DFT results

| crystal | symmetry | system | method | density of states within about 0.4 eV of the Fermi level [states/eV per atom] | energy relative to the unstrained cell [meV/atom] | uniaxial stress, positive in tension [GPa] |
|---|---|---|---|---|---|---|
| TaW3Se8 | #44 | +0.5% uniaxial strain along [100] | r2SCAN+D3(BJ) | 0.252 | 0.252 | 0.892 |